DFT results

[r2SCAN] V_O + H near the Al2O3/GaN(0001) interface, a-Al2O3/GaN(000-1) N-face, interface 2, 1.1 Å into the a-Al2O3 (remark: one site in one model; one charge is only metastable; the passivant doesn't stay bonded at the defect; includes a wider rearrangement of the stack; its depth differs with its charge; the same calculation in HSE06 missed its lab check): energy of the +2/+1 transition level relative to the valence-band edge of GaN = -0.06 eV, energy of the +1/0 transition level relative to the valence-band edge of GaN = 3.00 eV, energy of the +1/-1 transition level relative to the valence-band edge of GaN = 2.81 eV, energy of the 0/-1 transition level relative to the valence-band edge of GaN = 2.63 eV
[HSE06] an N vacancy with added H near the interface of Si3N4 on the polar faces of GaN, 1.4 Å into the GaN from interface 1, the Ga face, (0001), of GaN against Si3N4 (remark: one site in one model; one charge is only metastable; the passivant doesn't stay bonded at the defect; the defect moves or rebonds away from this site; its depth differs with its charge; this method missed its lab check): energy of the 0/-1 transition level relative to the valence-band edge of GaN = 3.34 eV, energy of the -1/-2 transition level relative to the valence-band edge of GaN = 3.50 eV
[r2SCAN] Ga vacancy near the interface of SiO2 on the polar faces of GaN, 0.6 Å inside GaN from its Ga-polar (0001) interface with SiO2 (interface 1), bonded to 3 N and 1 O (remark: one site in one model; a metastable level in HSE06; a nearby site is lower; a lower state of another sort isn't counted; includes a wider rearrangement of the stack; the same calculation in HSE06 missed its lab check): energy of the -1/-2 transition level relative to the valence-band edge of GaN = 1.53 eV